La₄RhPtTe₂ [P2/m, #10]; r²SCAN+rVV10; nearest neighbours (La–Rh): 2.92 Å; nearest neighbours (La–Pt): 2.98 Å; nearest neighbours (La–Te): 3.28 Å
Pt₃Sn₂Ge₂ [C2/m, #12]; r²SCAN; nearest neighbours (Pt–Ge): 2.45 Å; nearest neighbours (Pt–Sn): 2.69 Å
La₄RuSn₈ [Pmm2, #25]; r²SCAN; nearest neighbours (Ru–Sn): 2.59 Å; nearest neighbours (Sn–Sn): 2.95 Å; nearest neighbours (La–Sn): 3.31 Å
Sr4InGe [C2/c]; r²SCAN; nearest neighbours (Sr–Ge): 3.24 Å; nearest neighbours (Sr–In): 3.53 Å
KCdPS₄ [P2₁/m, #11]; r²SCAN+rVV10; nearest neighbours (P–S): 2.03 Å; nearest neighbours (Cd–S): 2.62 Å; nearest neighbours (K–S): 3.12 Å
Hf₂Zr₄C₃Sb₃ [C2/c, #15]; r²SCAN; nearest neighbours (Hf–C): 2.29 Å; nearest neighbours (Zr–C): 2.34 Å; nearest neighbours (Zr–Sb): 3.00 Å
Na₂UZrN₄ [P2/m, #10]; r²SCAN; nearest neighbours (U–N): 2.13 Å; nearest neighbours (Zr–N): 2.21 Å; nearest neighbours (Na–N): 2.55 Å
La₃PtIn [P2₁/m, #11]; r²SCAN; nearest neighbours (La–Pt): 2.97 Å; nearest neighbours (In–In): 3.12 Å
SrV₄S₇ [P2₁/c, #14]; r²SCAN; nearest neighbours (V–S): 2.30 Å; nearest neighbours (Sr–S): 3.08 Å
BaPt₂GeSb [P2₁/m, #11]; r²SCAN; nearest neighbours (Pt–Ge): 2.56 Å; nearest neighbours (Pt–Sb): 2.68 Å; nearest neighbours (Ba–Pt): 3.34 Å
Pd₄AlSb [Pnma, #62]; r²SCAN; nearest neighbours (Pd–Al): 2.51 Å; nearest neighbours (Pd–Sb): 2.56 Å
Mg₄In₂Bi [I4̄2d, #122]; r²SCAN; nearest neighbours (Mg–In): 3.00 Å; nearest neighbours (Mg–Bi): 3.04 Å
Nb₂CoB₂ [Immm, #71]; r²SCAN; nearest neighbours (B–B): 1.87 Å; nearest neighbours (Co–B): 2.14 Å; nearest neighbours (Nb–B): 2.41 Å
Sr₂PdCmO₆ [P2₁/c, #14]; r²SCAN; nearest neighbours (Pd–O): 2.01 Å; nearest neighbours (Cm–O): 2.16 Å; nearest neighbours (Sr–O): 2.55 Å
NdFe₄B₄ [P4₂/n, #86]; r²SCAN; nearest neighbours (B–B): 1.75 Å; nearest neighbours (Fe–B): 2.02 Å; nearest neighbours (Nd–B): 2.79 Å
TaCoAs [Pnma, #62]; r²SCAN; nearest neighbours (Co–As): 2.33 Å; nearest neighbours (Ta–As): 2.64 Å
BaCu₂Te₂Se₆ [P1̄, #2]; r²SCAN+rVV10; nearest neighbours (Cu–Se): 2.30 Å; nearest neighbours (Te–Se): 2.57 Å; nearest neighbours (Ba–Se): 3.22 Å
Rb₂GaNpBr₆ [P2₁/c, #14]; r²SCAN+U; nearest neighbours (Np–Br): 2.90 Å; nearest neighbours (Ga–Br): 3.07 Å; nearest neighbours (Rb–Br): 3.45 Å
RbCuUSe3 [Cmcm]; r²SCAN+rVV10; nearest neighbours (Cu–Se): 2.42 Å; nearest neighbours (U–Se): 2.82 Å; nearest neighbours (Rb–Se): 3.41 Å
Y₄NiGa [P2₁/m, #11]; r²SCAN; nearest neighbours (Y–Ni): 2.64 Å; nearest neighbours (Y–Ga): 2.95 Å
Ba₃Sr₅MnTi₇O₂₄ [Cm, #8]; r²SCAN+U; nearest neighbours (Ti–O): 1.88 Å; nearest neighbours (Mn–O): 1.90 Å; nearest neighbours (Sr–O): 2.68 Å; nearest neighbours (Ba–O): 2.76 Å
TaRhAu [Imm2]; r²SCAN; nearest neighbours (Ta–Rh): 2.70 Å; nearest neighbours (Rh–Au): 2.77 Å
HfZrB₃ [Cmcm, #63]; r²SCAN; nearest neighbours (B–B): 1.84 Å; nearest neighbours (Hf–B): 2.51 Å; nearest neighbours (Zr–B): 2.54 Å
YCu₄As₂ [P4₂/mnm, #136]; r²SCAN; nearest neighbours (Cu–As): 2.41 Å; nearest neighbours (Y–As): 2.96 Å
C₂₈H₂₂N₄O₂ [P1̄, #2]; r²SCAN+rVV10; nearest neighbours (H–N): 1.03 Å; nearest neighbours (C–H): 1.08 Å; nearest neighbours (C–O): 1.23 Å; nearest neighbours (C–N): 1.29 Å; nearest neighbours (C–C): 1.38 Å
Sr₂AmNbO₆ [P2₁/c, #14]; r²SCAN; nearest neighbours (Nb–O): 2.00 Å; nearest neighbours (Am–O): 2.31 Å; nearest neighbours (Sr–O): 2.51 Å
TbYSi₂O₇ [C2, #5]; r²SCAN; nearest neighbours (Si–O): 1.62 Å; nearest neighbours (Y–O): 2.25 Å; nearest neighbours (Tb–O): 2.26 Å
Pd₄Ag₃Au₂ [C2/m, #12]; r²SCAN; nearest neighbours (Pd–Ag): 2.79 Å; nearest neighbours (Pd–Pd): 2.79 Å; nearest neighbours (Pd–Au): 2.81 Å
Ti₃Co₂Ag [P4/mmm, #123]; r²SCAN; nearest neighbours (Ti–Co): 2.55 Å; nearest neighbours (Ti–Ag): 2.92 Å
TaRuRhPt [Pmmm, #47]; r²SCAN; nearest neighbours (Rh–Pt): 2.72 Å; nearest neighbours (Ta–Ru): 2.72 Å
MgGaAlTeSe₃ [P1, #1]; r²SCAN+rVV10; nearest neighbours (Al–Se): 2.40 Å; nearest neighbours (Ga–Se): 2.42 Å; nearest neighbours (Mg–Se): 2.58 Å; nearest neighbours (Ga–Te): 2.60 Å
Zr₃Au₂Zn [P4/mmm, #123]; r²SCAN; nearest neighbours (Zr–Au): 2.89 Å; nearest neighbours (Zr–Zn): 2.90 Å